HSE06 gives a vacancy of O in rutile SnO2 (space group P42/mnm) (charge +1, spin 1/2, about C2v symmetry, nucleus: Sn with 6 O at 2.05 to 2.12 Å, 3.71 Å from the atom with the most spin) (remark: the isotropic part lacks core polarization) an isotropic ¹¹⁹Sn hyperfine coupling constant A_iso of -567 MHz and an anisotropic ¹¹⁹Sn hyperfine coupling constant b (A∥ = a + 2b) of -13.4 MHz.